Computed values

Q: What does HSE06@PBE give for SiGe2N4 (P21/m) (at 4 GPa)?
A: The calculated smallest direct gap is 4.708 eV.